Cl loss from adsorbed Al(CH3)2Cl to give Al(CH3)2* and Cl* on the Al/Ir termination of IrAl(110) after preadsorption of 9.8 F atoms nm⁻² (A = 1.02 nm²) was studied in harmonic transition-state theory on RPBE//rev-vdW-DF2 (remark: the surface itself rearranges; the layer rearranges into a higher form than its reference, and a lower one may exist; an adsorbed state may be short-lived; it may split as it lands; the layer has a lower arrangement that the search missed; the saddle has no imaginary mode on a rigid slab; the search may have missed a lower arrangement of the layer; may include a further rebuilding of the surface; may be too fast, as any rise to the separated fragments isn't counted), where its log10(k_f/s⁻¹) at 200 °C equals 11.5, its log10(k_f/s⁻¹) at 300 °C equals 11.6 and its log10(k_f/s⁻¹) at 400 °C equals 11.7.

An O atom (bonded to 1 In and 2 Ga; 2.22 Å from the defect) at an O vacancy holding one H (charge -1; as H on metal; the missing O was bonded to 2 In and 2 Ga; nearest metals In at 1.8 Å, Ga at 2.0 Å, In at 2.1 Å, Ga at 2.5 Å and Ga at 3.7 Å) in indium gallium oxide (amorphous, 1 In per 2 Ga) was studied in LAK on r²SCAN geometries (remark: such values missed their lab check; a learned potential made the glass; metals trap two of the electrons, and in HSE06 such forms are almost never as stable as charge +1), where its ¹⁷O QCC (C_Q) equals 5.08 MHz.

the protonolysis reaction Pt(NH2)3F3(g) + NH3(g) → Pt(NH2)4F2(g) + HF(g) was studied in transition-state theory with Eckart tunneling on r²SCAN-D4//ωB97X-D3(BJ) (remark: the same calculation in ωB97M-V missed its lab check on rates; spin-contaminated; part of the path wasn't followed, so the barrier may be higher), where its log10 of the bimolecular rate constant in cm³/(molecule·s) at 100 °C (high-pressure limit) equals -22.4, its log10 of the bimolecular rate constant in cm³/(molecule·s) at 200 °C (high-pressure limit) equals -20.8, its log10 of the bimolecular rate constant in cm³/(molecule·s) at 300 °C (high-pressure limit) equals -19.7 and its log10 of the bimolecular rate constant in cm³/(molecule·s) at 400 °C (high-pressure limit) equals -19.0.

an Au monomer on Ir(100) was studied in RPBE (remark: the same calculation in r2SCAN+rVV10 missed its lab check on metal adatoms), where its adatom adsorption energy, E_ads = E(slab+atom) − E(slab) − E(atom) equals -2.983 eV.

Within RPBE//rev-vdW-DF2, the reaction AlH3Br* → AlH2Br* + H* on Al-terminated D023-ZrAl3(110) (remark: this method puts whole depositions too far uphill) is found to have a reaction energy for separately adsorbed reactants and products of -0.34 eV.

A Si atom (bonded to 1 O at 1.61 Å and 3 Si at 2.32 to 2.33 Å; bonded to the added O; 5.6 Å into the Si from the Si/SiO2 interface at the channel's upper face) at interstitial O (charge 0; 6.5 Å into the Si from the Si/SiO2 interface at the channel's upper face) in a stack of HfO2/SiO2 on Si(001) was studied in DFT-HSE06 (remark: one small model of the interface), where its IAO partial charge on Si in the ground state equals 0.57 e.

the aqueous cleavage of the Si-N bond of Si(NH2)2(OH)-NH2 (a cluster model of silicon nitride) by H3PO4 with H3O⁺ (3 further explicit waters, etchant at 1 mol/L, its parts already together, associative path) was studied in PBE0-D3(BJ)/SMD//B3LYP-D4 (remark: this method missed its lab check; in ωB97M-V/SMD it lies below a neighboring minimum, so is no barrier from that side), where its G(TS4) − G(separated reactants) for H transfer at 25 °C equals -131.1 kJ/mol.

Br diffusion along the Rh(111)/Al-terminated α-Al2O3(0001) coincidence interface (3:1 coincidence cell, rotation angle 30°, Al2O3 strained by -2.2% and -2.2%) was studied in DFT-PBEsol (remark: the same calculation in r2SCAN missed its lab check; an idealized interface; the cell's two interfaces act on each other across the thin layer), where its migration energy of the substitutional bromine–rhodium vacancy complex along [-101] equals 2.28 eV and its migration energy of the substitutional bromine–rhodium vacancy complex along [1-21] equals 2.28 eV.

Ni(c-CCHCHCHCH)(CH2CHCH2)* → Ni(CH2CHCH2)* + c-CCHCHCHCH* on Ni(111) was studied in harmonic transition-state theory on r²SCAN+rVV10//rev-vdW-DF2 (remark: the same calculation in rev-vdW-DF2 missed its lab check on barriers; an adsorbate's ring lies on the surface, and has nearly left its metal; no saddle, and the path may rise further), where its log10(k_f/s⁻¹) at 200 °C equals 3.0, its log10(k_f/s⁻¹) at 300 °C equals 5.0 and its log10(k_f/s⁻¹) at 400 °C equals 6.4.

Within DFT-r2SCAN, interstitial B at the coincidence interface of tetragonal WSi2(110) with Ti-terminated TiN(111) (one solute atom per 0.71 nm², matched at 4:9 surface cells, rotated by 0.2°, TiN strained by 1.2% and 0.4%) (remark: not checked against measurements; an idealized interface, with no sites tried inside the TiN; the conductor would break within itself first) is found to have a free-surface segregation energy from an interstitial site in bulk WSi2 (negative if bound), solute on the TiN fracture surface of -2.00 eV.

A W interstitial defect in trigonal tellurium was studied in DFT-HSE06 (remark: an unsure finite-size correction; a lower state may be missing; this method missed its lab check on levels), where its ZPL (h⁺ capture at q = 0) equals 0.36 eV, its E_rel (h⁺ capture at q = 0) equals 0.11 eV, its avg. phonon energy (h⁺ capture at q = 0) equals 13 meV, its lower bound on the Huang–Rhys factor S for hole capture in charge state 0 equals 8.5, its classical NMP hole-capture barrier (initial charge state 0) equals 0.14 eV and its peak photon energy emitted if hole capture by the 0 charge state is radiative equals 0.25 eV.

Within PBEsol ΔSCF on HSE06 geometries, a Ga atom (bonded to 4 O at 1.82 to 1.89 Å; 3.3 Å from the defect's centre; 0.5 Å into the amorphous Al2O3 from the interface) at an O vacancy with added 2 H (charge +4; 2.5 Å into the β-Ga2O3 from the interface) in a stack of amorphous Al2O3 layer on beta-Ga2O3(-201) (remark: atoms' shifts narrowly missed their lab check; one small model of the interface; the glass has partly ordered; includes a wider rearrangement of the stack; atoms move off their sites; the passivant doesn't stay bonded at the defect; includes this model's interface dipole) is found to have a shift in Ga 2p binding energy relative to the average Ga 2p line in pristine β-Ga2O3 of 1.29 eV, an initial-state part of the Ga 2p shift (relative to the mean line inside the β-Ga2O3 without the defect) of 1.35 eV and a final-state (screening) part of the Ga 2p shift (relative to the mean line inside the β-Ga2O3 without the defect) of -0.06 eV.

a shorted capacitor of polar (Pca21) Hf0.5Zr0.5O2 (001) between Ti-ended TiN(111) electrodes (8 cation planes thick, ordered alloy, rock-salt TiN strained to fit the film, abrupt single-domain model, polarization counted from cubic fluorite, with Mo in place of the metal of the electrode's first plane at its top interface, polarized toward the top interface, at the interface that the polarization points away from) was studied in r²SCAN+rVV10 (remark: not checked against measurements), where its number of contacts from film O to electrode Ti, normalized by interface area equals 22.7 per nm², its shortest contact distance between film O and electrode Ti atoms equals 2.07 Å, its ⟨d⟩ of O(film)–Ti(electrode) contacts equals 2.15 Å, its number of contacts from film Zr to electrode Ti, normalized by interface area equals 12.6 per nm², its shortest contact distance between film Zr and electrode Ti atoms equals 2.94 Å and its ⟨d⟩ of Zr(film)–Ti(electrode) contacts equals 3.44 Å.

Within DFT-r2SCAN, an O atom (bonded to 4 In; 3.76 Å from the defect) at an O vacancy with two H 2.1 and 4.1 Å away (charge +2; as one H on metal and a hydroxyl; the missing O was bonded to 1 In and 2 Ga; the metals nearest to the vacant site are Ga at 2.4 Å, In at 2.5 Å, Ga at 2.6 Å, In at 3.2 Å and In at 3.3 Å) in amorphous In-Ga-Zn oxide (In:Ga:Zn = 3:2:1) (remark: not checked against measurements; a learned potential made the glass; without the cell's charged background, about 0.2 eV higher per unit of positive charge; with the core hole its sign may differ) is found to have an O 1s binding energy shift without final-state effects, relative to the O average in the defect-free film of -0.17 eV and an initial-state oxygen 1s core-electron binding energy minus that of the same atom without the defect of 0.38 eV.

An O atom (bonded to 3 Ga at 1.86 to 1.95 Å) in gallium zinc oxide (amorphous, 5 Ga per 1 Zn) (quenched structure 7, no defects) was studied in HSE06 on r²SCAN geometries (remark: such values missed their lab check; a learned potential made the glass), where its ¹⁷O QCC (C_Q) equals 6.49 MHz.

the reaction Rh(EtCp)(cod)* → Rh(cyclo[C(CHCH3)CHCHCHCH])(cod)* + H* on Rh(100) (cod: 1,5-cyclooctadiene) was studied in harmonic transition-state theory on RPBE//rev-vdW-DF2 (remark: an adsorbed state has a lower form, perhaps behind a barrier; the reactant is unbound in this method, so this means little), where its log10(k_f/s⁻¹) at 200 °C equals 10.1, its log10(k_f/s⁻¹) at 300 °C equals 10.6 and its log10(k_f/s⁻¹) at 400 °C equals 11.0.